DFT results

When orthorhombic NaLiSn$_2$S$_4$ [No. 42] is calculated with DFT-r2SCAN, the formation enthalpy is -0.81 eV per atom.
When tetragonal TlAg$_2$VS$_4$ [No. 121] is calculated with DFT-r2SCAN, the energy spacing of the two uppermost valence bands is 0.65 eV.
We ran r2SCAN+rVV10 on triclinic C$_{21}$H$_{15}$NS$_2$ [No. 2] and found that its average Bader volume of C is 11.1 Å3, its average Bader volume of H is 6.7 Å3, its average Bader volume of N is 16.0 Å3 and its average Bader volume of S is 23.3 Å3.
We ran DFT-r2SCAN on Y3Pt3InSn2 [Amm2] and found that its indium 5p occupation number per atom is 2.3, its band center ε_5p − E$_F$ of occupied In states is -2.72 eV, its tin 5s occupation number per atom is 1.3, its band center ε_5s − E$_F$ of occupied Sn states is -7.97 eV, its tin 5p occupation number per atom is 2.9 and its band center ε_5p − E$_F$ of occupied Sn states is -3.17 eV.
When monoclinic UOIBr$_2$ [No. 12] is calculated with r2SCAN+rVV10, the magnitude of the spin contribution to the uranium magnetic moment in the presence of SOC is 0.87 μB.
When BaSrGaSi [Amm2] is calculated with DFT-r2SCAN, the silicon 3p occupation number per atom is 3.6 and the band center ε_3p − E$_F$ of occupied Si states is -1.67 eV.
We ran DFT-r2SCAN on Mg2Pd5Te [Pbam] and found that its volume-normalized absorption cross section of a small nanosphere in water (400–700 nm) is 20 μm²/μm³ and its volume-normalized absorption cross section of a small nanosphere in water (700–1350 nm) is 5.8 μm²/μm³.
We ran DFT-r2SCAN on hexagonal La$_3$WO$_6$(BO$_3$) [No. 173] and found that its electron effective mass m* is 5.10 m₀.